We ran r²SCAN on KReO3 (Cmmm) and found that its bulk modulus B0 is 125 GPa.
We ran r²SCAN+D4 on YGeTe (P-3m1) and found that its bulk modulus B0 is 30 GPa.
We ran r²SCAN+rVV10 on CaMgCo2Si2 (P4/nmm) and found that its bulk modulus B0 is 61 GPa.
We ran LDA on O3-NaTiO2 (R-3m) and found that its bulk modulus B0 is 150 GPa.